Simulation summary

substrate-free Hf₀.₅Zr₀.₅O₂ film with a thickness of 8 cation layers, cut parallel to the (001) plane of the polar Pca21 crystal, adsorbate-free, polar axis c, Hf and Zr ordered in alternate layers, +/− faces defined by the as-cleaved polarization | r2SCAN+rVV10 (remark: this method missed its lab check; the film left that phase as it relaxed, and what it became depends on the search) | change from the bulk in the spacing between cation layers 1 and 2 (counted from the polarization's positive face) 4.9 % | change from the bulk in the spacing between cation layers 3 and 4 (counted from the polarization's positive face) 3.8 % | change from the bulk in the spacing between cation layers 4 and 5 (counted from the polarization's positive face) 3.1 % | change from the bulk in the spacing between cation layers 5 and 6 (counted from the polarization's positive face) 3.8 %
wurtzite GaN (P6₃mc), H–vacancy defect pair (Hᵢ–V_N), defect charge of +2 | r²SCAN (remark: the H fills the vacancy) | Bader charge of Ga (mean over 3 atoms 2.1 Å from the defect's centre) 1.52 e | Bader charge of Ga (one atom 2.4 Å from the defect's centre) 1.53 e | Bader charge of N (mean over 3 atoms 3.1 Å from the defect's centre) -1.59 e | Bader charge of N (mean over 8 atoms 3.2 Å from the defect's centre) -1.59 e | Bader charge of Ga (one atom 3.2 Å from the defect's centre) 1.63 e | Bader charge of N (one atom 3.3 Å from the defect's centre) -1.60 e
six-coordinated surface site of GaF₃(011̄2), reaction Ga* + 3 F* + 3 C2H6(g) → Ga vacancy + Ga(C2H5)3(g) + 3 HF(g) at a top Ga atom (originally bonded to 6 F), lateral cell area of 2.01 nm² | rev-vdW-DF2//r2SCAN+rVV10 (remark: r2SCAN+rVV10 missed its lab check on which materials etch) | overall reaction energy per atom removed 6.61 eV
anatase TiO₂/SiO₂ (100) superlattice, 2/2 period, free-standing, P2/m, a, b, c of the ideal anatase parent cell | PBEsol on r2SCAN+rVV10 geometries (remark: not checked against measurements) | mean Born effective charge of O along a -2.18 e | mean Born effective charge of O along b -2.60 e | mean Born effective charge of O along c -2.22 e
NbAs (I41md), free-standing 1.13 nm thick (112) film, 10 atomic layers, unlike faces with the top one Nb-terminated, with 3.2 H atoms/nm² adsorbed in an ordered layer on the top face, 300 K, current along [1-10] | r²SCAN (remark: not checked against measurements; magnetic here, unlike the bulk, perhaps spuriously; functionals differ widely on its moments; very sensitive to the Fermi level) | ballistic conductance per width (Fermi level shifted by -0.2 eV) 1.75 G₀/nm | ballistic conductance per width (Fermi level shifted by -0.1 eV) 0.965 G₀/nm | ballistic conductance per width (Fermi level shifted by +0.1 eV) 1.71 G₀/nm | ballistic conductance per width (Fermi level shifted by +0.2 eV) 2.73 G₀/nm
amorphous phase of In-Ga-Zn-O with 2:1:2 cation stoichiometry, O atom (bonded to 1 In, 1 Ga and 2 Zn; 3.38 Å from the defect) at interstitial H (charge -1; as a hydroxyl; nearest metals In at 2.7 Å, Zn at 2.7 Å, Zn at 2.7 Å, Ga at 2.9 Å and Zn at 3.0 Å) | LAK on r2SCAN geometries (remark: such values missed their lab check; a learned potential made the glass; metals trap two of the electrons, and in HSE06 such forms are almost never as stable as charge +1; includes a lasting rearrangement of the glass) | quadrupole coupling C_Q of ¹⁷O -3.60 MHz
amorphous phase of In-Ga-Zn-O with 4:2:3 cation stoichiometry, O atom (bonded to 2 In and 2 Zn; 2.53 Å from the defect) at an O vacancy holding one H (charge -1; as H on metal; the missing O was bonded to 3 In and 1 Zn; nearest metals In at 2.0 Å, In at 2.0 Å, Zn at 2.3 Å, In at 2.7 Å and Zn at 3.2 Å) | r²SCAN (remark: such values missed their lab check; a learned potential made the glass; it may ionize in a larger cell; metals trap two of the electrons, and in HSE06 such forms are almost never as stable as charge +1) | quadrupole coupling C_Q of ¹⁷O -3.65 MHz | field-gradient asymmetry η 0.63
4H-SiC, C–C defect pair (Cᵢ–Cᵢ), energetically preferred configuration in each charge state | DD-r2SCAN (remark: not checked against measurements) | relaxation volume (charge +2, Fermi level at the valence band top) 19.3 Å³ | relaxation volume (charge +2, Fermi level at the conduction band bottom) 20.3 Å³ | slope of the formation energy with tensile biaxial strain in the (001) plane (charge +2, Fermi level at the valence band top) -779 meV/% | slope of the formation energy with tensile strain under uniaxial stress along [100] (charge +2, Fermi level at the valence band top, minimum over orientations) -417 meV/% | slope of the formation energy with tensile strain under uniaxial stress along [100] (charge +2, Fermi level at the valence band top, maximum over orientations) -98 meV/%
amorphous phase of In-Ga-Zn-O with 1:1:2 cation stoichiometry, O atom (bonded to 1 In, 1 Ga and 1 Zn; 3.71 Å from the defect) at an O vacancy holding one H (charge +1; as H on metal; the missing O was bonded to 2 Ga and 1 Zn; nearest metals Ga at 1.8 Å, Zn at 2.2 Å, Ga at 2.9 Å, Zn at 3.1 Å and Zn at 3.2 Å) | HSE06 on r2SCAN geometries (remark: such values missed their lab check; a learned potential made the glass; includes a lasting rearrangement of the glass) | quadrupole coupling C_Q of ¹⁷O 4.13 MHz
AlSc (Pm3̄m), unsupported Ø 0.58 nm nanowire with [111] axial orientation, made, 8 atoms per unit cell, composition Al₄Sc₄, T = 300 K, transport along the wire axis | RPBE on rescaled r2SCAN geometries (remark: not checked against measurements; partly reconstructed from the ideal cut; very sensitive to the Fermi level) | ballistic conductance 1.40 G₀ | ballistic conductance per cross-sectional area 0.403 ×10¹⁵ S/m² | ratio to the bulk's ballistic conductance per area 1.05 | ratio to the bulk's conductivity (at the same constant relaxation time) 0.761 | share of the ballistic conductance in the majority spin channel 53 %
the first transition state in the aqueous oxidation of the Cd-Te bond of Cd(OH)(H2O)2-TeH (a cluster model of CdTe) by H2O2, 3 further explicit waters, etchant at 1 mol/L, multistep oxidation; at this point: Te-O forms, O-O breaks and H transfer | ωB97M-V/SMD//B3LYP-D4 (remark: probably too high, as this functional overestimates saddles with a long O-O bond) | Cd-Te Wiberg bond order (bond to the leaving group) 0.48 | intrinsic atomic orbital charge on the central Cd 1.41 e | intrinsic atomic orbital charge on the leaving Te -0.39 e
zinc-blende CdTe (F4̄3m), H–Na defect pair (Hᵢ–Na_Cd), energetically preferred configuration in each charge state | DD-r2SCAN (remark: not checked against measurements) | relaxation volume (charge 0) 8.6 Å³ | slope of the formation energy with tensile biaxial strain in the (001) plane (charge 0) -15 meV/% | slope of the formation energy with tensile strain under uniaxial stress along [110] (charge 0, minimum over orientations) -21 meV/% | slope of the formation energy with tensile strain under uniaxial stress along [110] (charge 0, maximum over orientations) 6 meV/%
a-GaZnO (Ga:Zn = 1:2), O atom (bonded to 1 Ga and 3 Zn; to 1 Ga and 2 Zn without the defect; 3.55 Å from the defect) at an O vacancy (charge +2; the missing O was bonded to 1 Ga and 2 Zn; nearest metals Zn at 1.9 Å, Ga at 2.2 Å, Zn at 2.6 Å, Ga at 3.2 Å and Ga at 3.9 Å) | HSE06 on r2SCAN geometries (remark: such values missed their lab check; a learned potential made the glass; includes a lasting rearrangement of the glass) | quadrupole coupling C_Q of ¹⁷O 3.22 MHz
InGaZnO₄:Si (R3m) at a doping concentration of 4.9×10²⁰ cm⁻³ (4% of Zn replaced), crystal with separate Ga and Zn layers, neutral dopants in a periodic supercell, undoped r2SCAN lattice parameters, C_s site symmetry, without SOC | r²SCAN (remark: the same calculation in HSE06 missed its lab check) | optical effective mass along c (undoped host with as many electrons in rigid bands) 0.424 m_e | optical effective mass perpendicular to c (undoped host with as many electrons in rigid bands) 0.411 m_e
amorphous Ga-Zn oxide (Ga:Zn = 5:1), O atom (neighbours Ga at 1.81 Å (which has 4 O), Ga at 1.89 Å (5 O), Ga at 2.03 Å (5 O); 2.26 Å from the defect) at an O vacancy (charge +2; the missing O was bonded to 3 Ga; nearest metals Ga at 2.2 Å, Ga at 2.5 Å, Ga at 2.6 Å, Ga at 3.1 Å and Zn at 3.1 Å), 1 eV broadening, energy scale calibrated to ZnO's measured peak | r2SCAN with a full core hole (remark: not checked against measurements; a learned potential made the glass) | peak cross-section of the O K-edge absorption (1st of 2 peaks) 0.99 Mb | peak cross-section of the O K-edge absorption (2nd of 2 peaks) 0.81 Mb
Mo2N (I41/amd), Ca on Mo's site | RPBE on r2SCAN geometries (remark: not checked against measurements; the host's order may not be its lowest; the perfect host can distort, which makes this less sure; may not be converged with the cell's size) | solution energy (against bulk Ca and bulk Mo) -0.28 eV
the reaction HCHO* → CH2* + O* on Ru(0001) precovered with 1.3 cod per nm², 1.59 nm² cell, cod: 1,5-cyclooctadiene | rev-vdW-DF2 (remark: this method missed its lab check on clean surfaces' barriers) | activation barrier from the adsorbed reactant 0.87 eV | reverse activation barrier from the separately adsorbed products 1.89 eV
loss of one H atom from adsorbed HCOOH to the Mo(110) surface, leaving HCOO* and H*, at a CH₂CHCH₂ precoverage of 2.7 per nm², simulation cell of 1.12 nm² in the surface plane | r2SCAN+rVV10//rev-vdW-DF2 (remark: not checked against measurements) | reaction energy (each species adsorbed separately) -1.42 eV
gas-phase conversion of HfCl₂I₂ to HfClI₃ via protonolysis by HI with release of HCl | r2SCAN-D4//ωB97X-D3(BJ) (remark: the same calculation in ωB97M-V missed its lab check on transition metals' reaction enthalpies) | reaction enthalpy at 298 K 18.0 kJ/mol
Ge dangling bond backed by two Si and one Ge near the interface of SiO₂ on relaxed Si₀.₂₅Ge₀.₇₅(001), 0.9 Å into the Si0.25Ge0.75 from interface 1, total charge 0, reaction: Ge• + H2 → Ge-H + H | HISS (remark: one path at one site in one model; the same calculation in HSE06 missed its lab check) | reaction energy from separated reactants to separated products 1.20 eV
interstitial hydrogen near the interface between SiO₂ and Si(001), bonded to 2 Si (charge +1) or 1 Si (charge -1), 1.2 Å into Si from interface 1 | TASK (remark: one site in one model; the same calculation in HSE06 missed its lab check) | transition level above valence band of Si (+1/-1) 0.51 eV
sapphire (Al₂O₃), C–C defect pair (CAl–CAl), charge +3, spin 1/2, about C1 symmetry, nucleus: O with 3 Al at 1.89 to 1.99 Å, with the most spin | HSE | isotropic ¹⁷O hyperfine coupling a -53.6 MHz | axial ¹⁷O hyperfine coupling b (A∥ = a + 2b) -121 MHz | quadrupole coupling eQVzz/h of ¹⁷O -12.3 MHz | field-gradient asymmetry η 0.19 | net spin on the atom (in its Voronoi cell) 0.779 electrons | net s spin on the atom (in its PAW sphere) 0.012 electrons
Ta(NH₂)I₅(ads) → Ta(NH₂)I₄(ads) + I(ads) on ε-TaN(101̄1) (N termination) | optB88-vdW//rev-vdW-DF2 (remark: the same calculation in rev-vdW-DF2 missed its lab check; no saddle, as the path falls straight to the products) | energy of the proposed path's top above the adsorbed reactant 0.02 eV
a-InGaO (In:Ga = 3:1), In atom (bonded to 5 O at 2.12 to 2.22 Å) (the higher in coupling of 2 such), defect-free, melt-quenched sample 8 | r²SCAN (remark: such values missed their lab check, which had only other elements; a learned potential made the glass) | quadrupole coupling C_Q of ¹¹⁵In -130 MHz | field-gradient asymmetry η 0.72